Simulation summary

When monoclinic AuAgCl₅ (space group C2/m) is calculated with PBEsol, the ΔEf is -0.4 eV/atom.

We ran LDA on monoclinic Ba₂SrWO₆ (space group C2/m) (remark: doubtful: it includes the strain energy of another functional's geometry) and found that its ΔEf is -3.1 eV/atom.